Simulation summary

crystal  symmetry  case  functional  remark  result
Ta2Nb2AsP3  Pmm2  +1.2% uniaxial strain along [100]  PET-OMat-S (machine-learned potential)  -  energy difference ΔE with respect to the unstrained lattice 1.599 meV atom⁻¹; axial stress under uniaxial loading (tensile positive) 2.586 GPa
GaSrSO₂  No. 123  -  DFT-LDA  -  ρ 5.035 g/cm³; average nearest-neighbor distance 2.217 Å; length of lattice vector a 3.976 Å; lattice parameter c 4.619 Å; average nearest-neighbor distance at the 4-coordinate Ga site 1.988 Å
NbTaPdS₆  -  two-dimensional structure, +3% uniaxial strain along a shortest lattice vector  GGA-PBEsol  -  work function 5.8 eV
SnSi₅C₄Ge₂  No. 156  -1.2% uniaxial strain along [1-100]  GGA-PBE  -  average strain perpendicular to the loading direction 0.283 %
GaTlPAs  No. 25  -  GGA-PBEsol  without LO-TO splitting  maximum zone-center phonon frequency (no LO-TO splitting) 311 1/cm
Zr2TiSiO8  I-4m2  -  mBJ  -  electron band mass 1.86 m_e
SnZnMg₆  No. 123  -  DFT-LDA  -  atomic volume 21 A^3/atom
GeO  -  two-dimensional structure  HSE  -  VBM depth below vacuum 6.2 eV
LiNiO2  C2/m  at 10 GPa  GGA-PBEsol  -  magnetic moment 0.2 Bohr magnetons per atom
Zn₂PbN₂  No. 10  -  PET-OMat-S (machine-learned potential)  -  atomic volume 15 A^3/atom
Y₂LiNaTe₄  No. 8  -  DFT-LDA  -  atomic volume 28 A^3/atom
LiNa₅F₆  No. 12  -1.5% uniaxial strain along [100]  HSE06@PBE  -  calculated lowest direct band-gap energy E_dir 8.506 eV